First-principles data

ZnV2O4 [I41/amd]
functional: PBEsol+DMFT
remark: not the ground state
maximum long-time d-shell magnetic moment in the paramagnetic phase: 1.913 Bohr magnetons
largest unscreened (instantaneous) d-shell local moment: 2.139 Bohr magnetons

Au2PdSn [I-4m2, #119]
functional: MACE-MPA-0 (machine-learned potential)
formation enthalpy: -0.21 eV/atom

Pd3Au3Cu2 (100) [Immm, #71], 7.8 Å thick
functional: GGA-PBEsol
electron work function: 5.17 eV

Mg4La5Al [P4/mmm, #123]
functional: r2SCAN meta-GGA
electronic density of states near the Fermi level (within about 0.2 eV): 0.992 states/eV per atom

TaRh3 (0001) [P6_3/mmc, #194], 6.6 Å thick
functional: HISS
theoretical VBM–CBM gap: 0.00 eV

Au2Sb (11-20) [P6_3/mmc, #194], 8.3 Å thick
functional: rev-vdW-DF2
remark: doubtful: it includes the strain energy of another functional's geometry
surface energy γ: 0.94 J/m^2

Zr6VSb2 [P31m, #157], neutral Zr vacancy (Vac_Zr) (11-fold site), calculated in a cell of 27 atoms
functional: MS1
remark: doubtful: the average over energy may be far from the value at the Fermi level itself, and can even change the other way
electronic density of states near the Fermi level (within about 0.4 eV): 0.915 states/eV per atom

Ir8Co (110) [I4/mmm, #139], 11.4 Å thick
functional: HSE06 hybrid DFT
theoretical VBM–CBM gap: 0.00 eV

Ga6N2P3As [P3m1], Se substituting for As, 1 in 4
functional: HSE06 hybrid DFT
remark: doubtful
net spin magnetization integrated over the cell: 0.000 Bohr magnetons
largest atomic spin magnetic moment: 0.000 Bohr magnetons

PtNi2Sn4 [R-3m, #166], neutral Pt antisite on the Sn site (Pt_Sn) (10-fold site), calculated in a cell of 28 atoms
functional: r2SCAN meta-GGA
mean radial displacement of the defect's first coordination shell (positive outward): -0.062 angstrom
largest displacement of a host atom: 0.179 angstrom

MgPb2SSe2 (100) [Imm2, #44], 10.2 Å thick
functional: vdW-DF3-opt2
remark: doubtful: it includes the strain energy of another functional's geometry
surface energy γ: 0.72 J/m^2

VMnRuCo (110) [F-43m, #216], 4.1 Å thick
functional: DFT-LDA
remark: doubtful
electron work function: 4.47 eV

Sc6As4TeS [C2/m, #12]
functional: GGA-PBEsol
bulk modulus K: 90 GPa

CdInGaO4 [Cm, #8], neutral In vacancy (V_In) (6-fold site), calculated in a cell of 28 atoms
functional: GGA-PBEsol
net spin magnetization integrated over the cell: 3 Bohr magnetons
largest atomic spin magnetic moment: 0.474 Bohr magnetons

Ti4N [Cmmm, #65]
functional: HSE06 hybrid DFT
electronic density of states near the Fermi level (within about 0.4 eV): 0.415 states/eV per atom

Ca2Au2AsSb [P3m1], (11-20) surface, 9.0 Å film
functional: MVS
theoretical min. direct gap: 1.573 eV

V5Ru6Si [Cmmm, #65]
functional: HSE06 hybrid DFT
theoretical VBM–CBM gap: 0.00 eV

ilmenite-type zinc metastannate [R-3, #148], Co incorporated on the Zn sublattice (Co_Zn), site fraction 1/8
functional: PBEsol+U
net spin magnetization integrated over the cell: 3 Bohr magnetons
largest atomic spin magnetic moment: 2.722 Bohr magnetons

Sc3TeSe [P2_1/m, #11]
functional: HSE06 hybrid DFT
theoretical VBM–CBM gap: 0.00 eV

Mg2GeO4 (magnesium orthogermanate) [Fddd, #70], (001) slab, 10.8 Å thick
functional: GGA-PBEsol
surface energy γ: 1.08 J/m^2

LaPdSi (100) [I4_1md, #109], 8.5 Å thick
functional: r2SCAN meta-GGA
nearest-neighbor distance averaged over all atoms: 2.634 angstrom
slab thickness between the outermost nuclei: 6.500 angstrom
minimum atomic pair distance r_min: 2.333 angstrom

rock-salt PbTe [Fm-3m], Er substituting for Pb, 1 in 16
functional: MACE-MPA-0 (machine-learned potential)
ΔE_sub: -2.08 eV

Al3As2Sb [Pmn2_1, #31]
functional: r2SCAN meta-GGA
unit-cell edge length a: 4.132 angstrom
b-axis length: 12.44 angstrom
c-axis lattice parameter: 5.818 angstrom

La2IrAg (11-20) [R-3m, #166], 6.3 Å thick
functional: vdW-DF-cx
remark: doubtful: the cells may differ in a second way, such as a distortion that only some of them made, so their differences needn't come from the stated change
surface energy γ: 1.26 J/m^2